Crystal & Symmetry & System & Theory & Remark & Volume per atom [Å³ per atom] \\
\hline
trigonal B2BaBe2F2NiO6 & P-3, #147 & - & PET-OMat-S (machine-learned potential) & - & 10 \\
tetragonal BaCuFSe & P4/nmm, #129 & - & r²SCAN+D3(BJ) & - & 20 \\
Sc2In2Sb3F3 & C2 & - & PBEsol & doubtful: it relaxed to a cell whose proportions differ from the given one's by over 8% & 25 \\
B7NP6 & I-4m2 & - & PBEsol & - & 11 \\
Sr2AgAl & P21/m & - & PET-OMat-S (machine-learned potential) & doubtful: it relaxed to a cell whose proportions differ from the given one's by over 8% & 33 \\
cubic LaPd2Sb & Fm-3m, #225 & - & r2SCAN & - & 21 \\
tetragonal Pb4S3Se2Sn & I4/mmm, #139 & [110] axis strained uniaxially by +2% & HSE06 & - & 28 \\
Al4Ni3Ag & P-4m2 & +0.8% uniaxial strain along [001] & PBEsol & - & 13 \\